{"formula": "Pb2SSe", "sg": "R-3m", "case": "-1% uniaxial strain along [1-100]", "xc": "GGA-PBE", "lowest zone-center optical phonon frequency (negative if imaginary) [cm⁻¹]": 33.42}
{"formula": "rhombohedral Sb2Se3", "xc": "PBE+D3(BJ)", "lowest zone-center optical phonon frequency (negative if imaginary) [cm⁻¹]": 55.06}
{"formula": "cubic Hf1 Os1", "sg": "Pm-3m, No. 221", "case": "under biaxial strain of -1% in the (111) plane", "xc": "MACE-MPA-0 (machine-learned potential)", "lowest zone-center optical phonon frequency (negative if imaginary) [cm⁻¹]": 136.8}
{"formula": "TiCu", "sg": "P4/nmm", "xc": "PET-MAD-S 1.6 (machine-learned potential)", "lowest zone-center optical phonon frequency (negative if imaginary) [cm⁻¹]": 175.8}
{"formula": "tetragonal As1 Mg2 Rb1 Se1", "sg": "I-4m2, No. 119", "case": "under biaxial strain of -1.5% in the (001) plane", "xc": "PBEsol+D3", "lowest zone-center optical phonon frequency (negative if imaginary) [cm⁻¹]": 46.98}
{"formula": "tetragonal ordered Mg0.5Zn0.5O", "sg": "P-4m2, No. 115", "xc": "rigid-ion Morse (force field)", "lowest zone-center optical phonon frequency (negative if imaginary) [cm⁻¹]": 125.5}
{"formula": "hcp Ag", "sg": "P63/mmc", "case": "-3% biaxial strain in the (0001) plane", "xc": "EAM (force field)", "lowest zone-center optical phonon frequency (negative if imaginary) [cm⁻¹]": 66.47}
{"formula": "tetragonal Cu1 Hg1 S1 Te1", "sg": "P-4m2, No. 115", "xc": "MACE-MPA-0 (machine-learned potential)", "lowest zone-center optical phonon frequency (negative if imaginary) [cm⁻¹]": 15.31}
{"formula": "rock-salt ScS", "sg": "Fm-3m", "case": "+2% biaxial strain in the (001) plane, other dimensions held", "xc": "MACE-MPA-0 (machine-learned potential)", "lowest zone-center optical phonon frequency (negative if imaginary) [cm⁻¹]": 234.7}
{"formula": "cubic Ca1 Mo1 O6 Pb2", "sg": "Fm-3m, No. 225", "xc": "SevenNet-0 (machine-learned potential)", "lowest zone-center optical phonon frequency (negative if imaginary) [cm⁻¹]": -194.8}
{"formula": "orthorhombic Al1 As2 In2 Sb1", "sg": "Imm2, No. 44", "case": "under uniaxial strain of +1% in the [001] direction", "xc": "DFT-LDA", "lowest zone-center optical phonon frequency (negative if imaginary) [cm⁻¹]": 45.94}
{"formula": "4H-Ge", "case": "under biaxial strain of +2% in the (0001) plane", "xc": "GGA-PBEsol", "remark": "doubtful", "lowest zone-center optical phonon frequency (negative if imaginary) [cm⁻¹]": 45.87}
{"formula": "rhombohedral Ag1 F4 Sc1", "sg": "R-3m, No. 166", "xc": "GGA-PBE", "lowest zone-center optical phonon frequency (negative if imaginary) [cm⁻¹]": 84.90}
{"formula": "trigonal Al3 N1 P2", "sg": "P3m1, No. 156", "case": "keeping the Ga3NP2 lattice", "xc": "PET-OMat-S (machine-learned potential)", "lowest zone-center optical phonon frequency (negative if imaginary) [cm⁻¹]": 94.66}
{"formula": "BiIn2GaO6", "sg": "R3", "xc": "GGA-PBE", "lowest zone-center optical phonon frequency (negative if imaginary) [cm⁻¹]": 104.1}
{"formula": "trigonal Cd3 Mg1 O6 Zn2", "sg": "P31m, No. 157", "case": "under uniaxial strain of +1% in the [11-20] direction", "xc": "r2SCAN meta-GGA", "lowest zone-center optical phonon frequency (negative if imaginary) [cm⁻¹]": 71.82}